Calculations on the aqueous cleavage of the Si-O bond of Si(OSiH3)2(OH)-OSiH3 (a cluster model of SiO2) by water (helped by NH4⁺) (3 extra explicit H2O, [etchant] = 1 M, associative pathway) with ωB97M-V/SMD//B3LYP-D4 (remark: this method missed its lab check; in ωB97M-V/SMD it lies below a neighboring minimum, so is no barrier from that side) yield a G_rel of the 1st TS (Si–O formation with 2-fold H transfer, 25 °C, separated reactants as reference) of 87.4 kJ/mol, a G_rel of the 2nd TS (H transfer, 25 °C, reference: reactants at infinite separation) of 80.9 kJ/mol and a relative Gibbs energy of TS3 (Si-O scission, 25 °C, separated reactants = 0) of 77.0 kJ/mol.
With RPBE on r²SCAN+rVV10 geometries, we obtain for a short-circuited Mo(110)/Hf0.5Zr0.5O2(001)/Mo(110) capacitor with a polar Pca2_1 film (8 cation planes, ordered cation sublattice, film's in-plane lattice imposed on bcc Mo, abrupt monodomain model, P taken from the cubic fluorite reference, top-interface N excess of 1/2 per topmost cation) (remark: not checked against measurements) a shift in the average of the top and bottom electron barriers on switching the polarization from down to up of 0.10 eV and a net energy change on reversing the polarization from down to up of -0.16 J/m².
Calculations on Zr on Si's site in diamond cubic Si (space group Fd-3m) (neutral, Zr relaxed off the site) with HSE (remark: from a small supercell, whose images affect the defect strongly) yield an on-site IFC of Zr (softest axis) of 5.7 eV/Å², a middle eigenvalue of the on-site force-constant matrix of Zr of 16.2 eV/Å² and an on-site force constant of Zr along the stiffest direction of 16.2 eV/Å².
Calculations on a free pair of neutral helium and gallium atoms (zero of energy at infinitely separated atoms, lowest electronic state obtained) with scalar-relativistic Hartree-Fock (remark: not checked against measurements) yield an interatomic potential energy U(r) at r = 1.3 Å of 4.269 eV, an interatomic potential energy U(r) at r = 1.4 Å of 3.073 eV, an interatomic potential energy U(r) at r = 1.5 Å of 2.264 eV, an interatomic potential energy U(r) at r = 1.6 Å of 1.696 eV, an interatomic potential energy U(r) at r = 1.8 Å of 0.980 eV and an interatomic potential energy U(r) at r = 2 Å of 0.572 eV.
Calculations on the reaction SiMe2(NMe2)2 → SiMe2(NMe2)* + NMe2* (SiMe2(NMe2)2 = bis(dimethylamino)dimethylsilane) on pristine TiN(100) (1.16 nm² supercell, gas pressure 10 Pa) with transition-state theory on optB88-vdW//r²SCAN+rVV10 (remark: r2SCAN+rVV10 missed its lab check on sticking probabilities) yield an Arrhenius parameter Ea for the rate constant from the adsorbed state at 250 °C of 0.99 eV, a log k (base 10, k in s⁻¹) for the surface reaction from the adsorbed state at 250 °C of 1.5, a log10 of the reverse rate constant in s⁻¹ at 250 °C of -0.2 and a log10 of forward reaction events per site per second at 250 °C, disregarding the reverse reaction of -2.4.
Calculations on free-standing h-BN monolayer with one B vacancy, the 3 atoms bordering it swapped for O, plus one Cu adatom (saddle-point geometry for through-sheet diffusion) with r²SCAN+rVV10 yield a distance from the sheet's mid-plane of 0.52 Å, a Cu Bader charge of 0.68 e, a local magnetic moment on the Cu atom from Hirshfeld partitioning of 0.13 Bohr magnetons, a total magnetic moment of 1 Bohr magnetons, a shortest copper–oxygen distance of 1.84 Å and a shortest copper–boron distance of 2.28 Å.
Calculations on the gas-phase reaction NiF → Ni + F with PBE0-D3(BJ) yield a Ni-F bond length to the leaving ligand in the reactant of 1.731 Å, a sum of Wiberg-Mayer bond orders to the leaving ligand of 0.58, a relaxed force constant of the dissociating bond of 349 N/m, a net Bader charge on the leaving group in the reactant of -0.69 e and a vertical electronic dissociation energy (unrelaxed fragments) of 412 kJ/mol.
Calculations on Mg-Ti co-doped wurtzite GaN with 16.7% Mg and 16.7% Ti on the cation sites ((0001)-oriented film at 0% biaxial strain, single Ga32Mg8Ti8N48 special quasirandom structure, monodomain) with GGA-PBEsol (remark: not checked against measurements) yield a piezoelectric constant e33 of 1.14 C/m2, a piezoelectric constant e31 of -0.44 C/m2, a piezoelectric constant e15 of -0.24 C/m2 and an e31,f of -0.89 C/m2.
With transition-state theory on ωB97M-V//PBE0-D3(BJ) with Lindemann falloff, we obtain for the gas-phase reaction Ta(CH3)3Cl2 → Ta(CH2)(CH3)Cl2 + CH4 (remark: this method missed its lab check on main-group rates) a log10 of the rate coefficient in s⁻¹ at 300 °C with N2 as bath gas at 100 Pa of -1.8.
Calculations on the aqueous cleavage of the Si-Ge bond of SiH(GeH3)F-GeH3 (a cluster model of SiGe) by water (3 further explicit waters, in pure water, associative path) with r²SCAN-D4/SMD//B3LYP-D4 (remark: this method missed its lab check; in ωB97M-V/SMD it lies below a neighboring minimum, so is no barrier from that side) yield a G_rel of the 1st TS (Si–O formation with 2-fold H transfer, 25 °C, separated reactants as reference) of 54.3 kJ/mol and a relative Gibbs energy of the third transition state (hydrogen transfer, 25 °C, separated reactants = 0) of 47.7 kJ/mol.
With B3LYP-D4/C-PCM, we obtain for the first transition state in the aqueous cleavage of the Si-O bond of Si(OSi(OH)3)2(OH)-OSi(OH)3 (a cluster model of SiO2) by acid hydrolysis with H3O⁺ (3 further explicit waters, etchant at 1 mol/L, associative path; at this point: Si-O forms) an internuclear distance of the scissile Si–O bond to the leaving group of 1.708 Å, an imaginary frequency (absolute value) of 115 cm^-1, a length of the forming Si–O bond of 2.320 Å and a bond angle between the attacking and departing groups of 177 deg.
With HSE, we obtain for Be-Sn co-doped wurtzite AlN with 4.17% Be and 4.17% Sn on the cation sites (σ = 0, single SQS configuration, Al44Be2Sn2N48) (remark: the same calculation in r2SCAN+rVV10 missed its lab check) a k_t² of 6.8 %.
Calculations on the reaction O-H* + SiPh(OMe)3 → O-SiPh(OMe)2* + MeOH (SiPh(OMe)3 = trimethoxy(phenyl)silane) on amorphous HfO2 with 6.7 OH per nm² (1.19 nm² cell) with ωB97M-V//r²SCAN+rVV10 (remark: not checked against measurements; one patch of a glass that a learned potential made) yield a final-state energy with products adsorbed, relative to reactants at infinite separation of -1.38 eV, an overall reaction energy, separated reactants to separated products of -0.73 eV and a desorption energy E_des of the gas-phase product of 0.65 eV.
Calculations on the Vac_N–Zr_Al complex in aluminum nitride (energetically preferred configuration in each charge state) with r²SCAN (remark: not checked against measurements) yield a P_min (q = +1, EF at VBM), lowest principal value of the elastic dipole tensor Pij (P > 0 for expansion) of 3.4 eV, a median eigenvalue of Pij for q = +1 and EF = Ev (positive = lattice expansion) of 6.7 eV and an elastic dipole tensor, max. principal value (q = +1, EF at VBM, > 0 for expansion) of 12.4 eV.
Calculations on a free-standing (001) slab of monoclinic (P21/c) Hf0.5Zr0.5O2 with 6 cation layers (Hf and Zr ordered on alternate planes, bare 2×1 slab) with r²SCAN+rVV10 (remark: not checked against measurements) yield an in-plane surface stress τ in the direction of the 10.22 Å cell vector (positive in tension) of 1.50 N/m, a surface stress ⊥ 10.22 Å cell edge (+ tensile, − compressive) of 4.03 N/m and an absolute value of the shear surface stress τxy with x parallel to the 10.22 Å lattice vector of 2.62 N/m.
Calculations on an isolated pair of neutral Nb and Ba atoms (lowest electronic state found, spin-unrestricted) with scalar-relativistic PBE0 (remark: unlike r2SCAN's) yield a number of spin-up minus spin-down electrons with the atoms 0.4 Å apart of 3.
Calculations on the gas-phase ion-pair formation e⁻ + MoCl4(NMe2) → MoCl3(NMe2)⁺ + Cl⁻ + e⁻ with r²SCAN-D4//ωB97X-D3(BJ) (remark: not checked against measurements) yield a 0 K thermochemical limit for the reaction of 6.26 eV.
Calculations on an unsupported (001) nanosheet comprising 6 cationic layers of antipolar Pbca-ZrO2 (hkl for a 10.1 × 5.3 × 5.1 Å cell, adsorbate-free, in-plane cell optimized, areas quoted as cleaved) with r²SCAN+rVV10 (remark: not checked against measurements; the k-mesh can miss a band edge) yield a χ (bulk CBM, two-surface average) of 2.84 eV.
Calculations on an adlayer of RhCp on Rh(111) (cell cross-section 1.01 nm^2) with rev-vdW-DF2 yield a Φ at 4.0 adsorbates per nm² of 3.70 eV and a Bader net charge per adsorbed species (mean) at 4.0/nm² of 0.06 e.
Calculations on an O atom (bonded to 1 In, 1 Ga and 1 Zn at 1.84 to 2.05 Å) in amorphous InGaZnO4 of low density (5.24 g/cm³) (defect-free, quenched sample 6) with LAK on r²SCAN geometries (remark: such values missed their lab check; a learned potential made the glass) yield a NQCC C_Q for ¹⁷O of 4.11 MHz.
Calculations on the point defect Nb_Mg in magnesium oxide (energetically preferred configuration in each charge state) with HSE (remark: the supercell may bias an open shell's anisotropy; not checked against measurements) yield a min. slope of formation energy vs. (001) biaxial tensile strain across orientational variants of the defect, q = +1, EF = VBM of -106 meV/%, a biaxial strain coefficient of the defect formation energy ((001) plane, tensile positive), highest value over all orientations, charge state +1, Fermi energy at the valence-band edge of -69 meV/%, a strain derivative of the defect formation energy for uniaxial stress along [110] (tensile strain positive), charge state +1, EF at the VBM, minimum over defect orientations of -51 meV/% and a max. dE_f/dε over orientations (uniaxial stress ∥ [110], tensile ε > 0, q = +1, EF = E_VBM) of -33 meV/%.
Calculations on B2 MgAu (relaxed using the r2SCAN functional) with PBEsol + Boltzmann transport with a constant mean free path (remark: the same calculation in r2SCAN missed its lab check) yield an apparent Hall density at T = 295 K based on the magnitude of the average RH of 16.6 ×10²² cm⁻³ and a Hall mobility at 295 K normalized to a 1 nm mean free path of 0.430 cm²/(V s).
With HISS + one-dimensional multiphonon theory with HSE06 coupling, we obtain for the point defect Ru_C in cubic carbon (space group Fd-3m, no. 227) (total magnetic moment 0 μB for q = 0 and 1 μB for q = -1) (remark: from an extrapolated curve; such values missed their lab check badly, and real capture can be far faster) a σn (direct multiphonon, 300 K, q = 0) of 4.3e-16 cm².
With r²SCAN+rVV10, we obtain for a shorted capacitor of polar (Pca21) Hf0.5Zr0.5O2 (001) between Ta(001) electrodes (8 cation planes thick, ordered alloy, bcc Ta strained to fit the film, abrupt single-domain model, polarization counted from cubic fluorite, at the interface that the polarization points toward) (remark: not checked against measurements; the film reconstructed here) an interfacial Hf–Ta contact density (Hf in the film, Ta in the electrode) of 15.1 per nm², a length of the shortest contact between hafnium in the film and tantalum in the electrode of 2.98 Å and a mean contact distance d(Hf_film–Ta_electrode) of 3.53 Å.
Calculations on the point defect Cu_Ti in anatase titanium dioxide (charge +1, spin 2, about Cs symmetry, nucleus: O with 1 Cu at 2.04 Å and 2 Ti at 2.08 to 2.15 Å, 2.04 Å from the atom with the most spin) with HSE (remark: a lower, rearranged state exists) yield a ¹⁷O principal hyperfine coupling constant (smallest in magnitude) of 1.06 MHz, a ¹⁷O principal hyperfine coupling constant (middle by magnitude) of 17.1 MHz, an oxygen-17 hyperfine interaction tensor eigenvalue farthest from zero of -81.6 MHz and a core-polarization contribution to the ¹⁷O isotropic hyperfine coupling constant of 32.8 MHz.
Calculations on the Ruddlesden-Popper phase Ba3Hf2O7 (film with 0% biaxial strain in the (001) plane, I4/mmm symmetry, ideal Ruddlesden-Popper frame with a ≤ b, single-domain state at constant strain and 0 K) with r²SCAN+rVV10 with PBEsol's Born charges and ε∞ (remark: not checked against measurements) yield a mean static dielectric constant ε0 of 28.0, an out-of-plane static dielectric constant of 20.8, a static εr (E ∥ a) of 31.6, a static relative permittivity along the b axis of 31.6 and a static εr along c of 20.8.
With RPBE//rev-vdW-DF2, we obtain for the reaction 2 NH2* → NH3* + NH* on N-terminated ε-TaN(10-11) (remark: not checked against measurements) a reaction energy with each species adsorbed separately of 0.49 eV.
Calculations on the gas-phase formation of Ta(C2H5)Br4 and Al(C2H5)2Br from TaBr5 and Al(C2H5)3 via ligand exchange with PW6B95-D3(BJ)//ωB97X-D3(BJ) (remark: not checked against measurements) yield an enthalpy of reaction at 298 K of -54.0 kJ/mol.
Calculations on BH2OH adsorbed on the W (110) facet with detailed balance with unit sticking on RPBE//rev-vdW-DF2 (remark: the same calculation in rev-vdW-DF2 missed its lab check on binding energies) yield a log10 k_des (s⁻¹) at 200 °C of 0.3, a log10 k_des (s⁻¹) at 300 °C of 3.4 and a log10 k_des (s⁻¹) at 400 °C of 5.5.
Calculations on dissociative electron capture by gaseous RuOCl2 to give RuOCl + Cl⁻ with ωB97M-V//ωB97X-D3(BJ) (remark: not checked against measurements; a ground state's spin is unsure) yield a 0 K thermochemical limit for the reaction of -0.11 eV.
Calculations on an ordered monolayer of the phosphonic acid C11H26NO3P (R-PO(OH)2 → RPO3H* + ½ H2, R = 11-aminoundecyl) on bare Cu(111) substrate (Γ = 4.55 molecules nm⁻², 1/cell) with rev-vdW-DF2 yield a number of gauche torsions along the tails, Ng of 0 per cell, a mean molecule–substrate bond count of 2 per molecule and an average length of the bonds between the molecule's oxygen and surface copper of 2.06 Å.
Calculations on SiH* dissociation into H* and Si* on F-covered Mo(110) (10.7 F atoms nm⁻²) (cell cross-section 1.12 nm^2) with r²SCAN+rVV10//rev-vdW-DF2 (remark: not checked against measurements; the layer rearranges into a higher form than its reference, and a lower one may exist; the layer has a lower arrangement that the search missed) yield a reaction energy with each species adsorbed separately of -0.13 eV.